Crystal, Case, Method, Remark, Result
"Si(100)-(2×1), with one Cl on each dimer atom", "etch step (*Si)2(*SiCl)SiCl + HCl(g) → (*Si)2SiCl2 + *SiHCl (HCl breaking the Si-Si dimer bond; doped with P; P in place of a subsurface Si, two bonds from the site), 1.18 nm² cell", rev-vdW-DF2//r²SCAN+rVV10, "not checked against measurements; a state is metallic, and so sensitive to the k-mesh", energy change on adsorption of the intact reactant (negative if bound) -0.14 eV
low-cristobalite SiO2(101) carrying 4.9 single silanol (≡Si–OH) sites per nm², "etch step (*O)3ZrF + H2O(g) → (*O)2ZrF(OH)···*OH (H2O adding across the Zr-O back bond; Zr in place of the reacting Si atom), 1.63 nm² supercell", HSE06-D3(BJ)//r²SCAN+rVV10, not checked against measurements, "energy change on adsorption of the intact reactant (negative if bound) -0.97 eV; relative energy of the product (separated reactants = 0) -0.26 eV; ΔE_rxn (separated reactants → product, best site found) -0.65 eV"